Simulation summary

Compound  Space group  System  Method  Remark  Result
hafnium zirconium nitride (Hf6ZrN7)  C2/m  Zr_{Hf}⁰ (site 3 of 3), calculated in a cell of 42 atoms  DFT (r2SCAN)  -  mean outward shift of the defect site's first shell of neighbours 0.041 Å; largest shift of a host atom 0.043 Å
Ce2YCd9  Immm  -  DFT (r2SCAN)  -  magnetic moment 0.19 μB per atom
Ba2HgS3  Pnma  -  DD-r2SCANH  -  calculated widest gap near the Fermi level 2.785 eV; calculated gap between filled and empty levels 2.785 eV
intermetallic WIr2Rh  Amm2  V_{W}⁰ (site 2 of 2), pure-element reservoirs, 32-atom supercell  r2SCAN+SOC  doubtful: it includes the strain energy of another functional's geometry  formation energy 2.47 eV
WMoS2Te2  -  V_{S}⁰ (next to 2 Mo and 1 W) in a sheet, calculated in a cell of 36 atoms  DFT (LDA)  doubtful  electron affinity 3.79 eV
Pb3SSe2  C2/c  (010) slab, film thickness 19.2 Å  DFT-PBEsol  -  electron affinity 4.29 eV
Ag5Al7  P2/m  Si substituting for Al (next to 7 Ag and 5 Al), 1 in 14  r2SCAN+rVV10  -  density of states within about 0.4 eV of the Fermi level 0.303 states/eV per atom
RbK2Cl3  Immm  (010) surface, 12.7 Å film  DFT-PBEsol  -  electron affinity 1.22 eV
Hf3MoS4Te2Se2  Cm  -  PET-MAD-S 1.6 (machine-learned potential)  -  bulk modulus 42 GPa
intermetallic ZrPd2Ag  P4/mmm  -  DFT (r2SCAN)  -  density of states within about 0.4 eV of the Fermi level 0.392 states/eV per atom
titanium rhodium silicide (Ti2Rh5Si)  Pbam  V_{Ti}⁰, calculated in a cell of 32 atoms  DFT-PBEsol  -  density of states within about 0.4 eV of the Fermi level 0.549 states/eV per atom
terbium cobalt boride (TbCo3B2)  P6/mmm  V_{Tb}⁰, calculated in a cell of 36 atoms  DFT-PBEsol  -  density of states within about 0.4 eV of the Fermi level 1.341 states/eV per atom; spin polarisation near the Fermi level -56.10 %; net spin moment of the cell 32.52 μB; largest spin moment on one atom 6.006 μB
cobalt aluminum silicide (CoAlSi)  F-43m  -  DFT (r2SCAN)  -  density of states within about 0.4 eV of the Fermi level 0.636 states/eV per atom
intermetallic Rh4Cu5  I4/mmm  Cu_{Rh}⁰, calculated in a cell of 27 atoms  hybrid DFT (HSE06)  -  density of states within about 0.4 eV of the Fermi level 0.644 states/eV per atom
2H-silver aluminate  -  (10-10) slab, film thickness 7.5 Å  DFT (r2SCAN)  -  surface energy 1.04 J/m²
magnesium molybdenum nitride (MgMoN2)  P63/mmc  Bi_{Mg}, 1 of 8 replaced  hybrid DFT (HSE06)  -  calculated widest gap near the Fermi level 0.936 eV; calculated gap between filled and empty levels 0.000 eV
intermetallic HfCrRuAl  F-43m  (110) slab, film thickness 15.4 Å  AM05  -  work function 4.04 eV
Ga2AlB2P5  Cm  -  hybrid DFT (HSE06)  -  calculated smallest direct gap 1.681 eV
CaLaAsSe  R3m  neutral La-on-Ca antisite, 28-atom cell, from the pure elements  hybrid DFT (HSE06)  doubtful: it includes the strain energy of another functional's geometry  formation energy -0.48 eV
Ni5CuAl4  P4/mmm  -  MACE-MPA-0 (machine-learned potential)  -  shear modulus (Hill average) 62.06 GPa; Young's modulus (Hill average) 165.5 GPa; elastic constant C11 192.8 GPa; elastic constant C12 155.8 GPa; elastic constant C13 146.6 GPa; elastic constant C33 209.3 GPa
barium indium tantalum oxide (BaInTaO5)  -  (110)-oriented film, thickness: approx. 11 Å, indexing: ordered cell, substitution: Ra for outermost Ba  DFT (r2SCAN)  -  electron affinity 2.24 eV
intermetallic V3W3Mo  P-1  (001) slab, film thickness 12.1 Å  r2SCAN+SOC  -  work function 4.15 eV
SbSeCl  R-3m  Ge_{Sb}, 1 of 8 replaced  HSE06+D3(BJ)  -  calculated widest gap near the Fermi level 0.417 eV; calculated gap between filled and empty levels 0.223 eV; net spin moment of the cell 1 μB; largest spin moment on one atom 0.206 μB
intermetallic Nb2Cr  I4/mmm  B_{i}⁰, calculated in a cell of 27 atoms  DFT (LDA)  -  density of states within about 0.4 eV of the Fermi level 0.959 states/eV per atom
ScSbNi2O6  R3  nickel-site vanadium (site 2 of 2), 1 of 8 replaced  OFR2  -  net spin moment of the cell 1 μB; largest spin moment on one atom 2.275 μB
Sr3Pd7Al2  R-3m  -  DFT-PBEsol  -  formation energy -0.75 eV per atom
YHg3  P63/mmc  -  DFT-PBEsol  -  formation energy -0.49 eV per atom
ZrBr2I2  P-1  V_{Br}⁰, calculated in a cell of 30 atoms  r2SCAN+D3(BJ)  -  mean outward shift of the defect site's first shell of neighbours 0.699 Å; largest shift of a host atom 0.734 Å
intermetallic Ca2AgPdZn  C2/c  -  TASK  -  density of states within about 0.4 eV of the Fermi level 0.446 states/eV per atom
Cu2SiSeTe2  Cmc21  (100) surface, 12.2 Å film  WC  doubtful: it includes the strain energy of another functional's geometry  surface energy 0.28 J/m²
intermetallic U2Rh2In  P4/mbm  -  hybrid DFT (HSE06)  -  density of states within about 0.2 eV of the Fermi level 0.586 states/eV per atom; spin polarisation near the Fermi level 23.14 %; largest spin moment on one atom 1.887 μB
Zr2AuAg  I4/mmm  -  EAM (force field)  -  bulk modulus 125 GPa